DFT results

With PBE, we obtain for a TiHfCN(110) slab (P4/mmm) (thickness t = 6.7 Å) an electronic DOS in a window of about ±0.2 eV centered on the Fermi energy of 0.315 states/eV per atom. With optB88-vdW, we obtain for a RuCuAl4(100) slab (I422) (thickness t = 11.9 Å) an electronic DOS in a window of about ±0.2 eV centered on the Fermi energy of 0.488 states/eV per atom. With PBE, we obtain for SrPb (Cmcm) an electronic DOS in a window of about ±0.2 eV centered on the Fermi energy of 0.437 states/eV per atom. Calculations on the (110) surface of MnFe2Ni3 (Pmmm) (8.1 Å film) with PBE yield an electronic DOS in a window of about ±0.2 eV centered on the Fermi energy of 0.811 states/eV per atom, a spin polarization ratio near the Fermi energy of -45.25 % and a largest single-site spin moment (m_max) of 3.739 μB.